Simulation summary

| crystal | space group | functional | result |
|---|---|---|---|
| V6CN | P312 | r²SCAN | net magnetic moment 0.0 μB/atom |
| RbKHfO2(O2) | P21/c | HSE06 | theoretical least direct gap 5.47 eV; theoretical band gap with spin-orbit coupling 5.46 eV |